DFT results

- Li9BiSb2 in No. 71: DFT (PBEsol) average distance from Bi to its 8 nearest neighbors 2.862 Å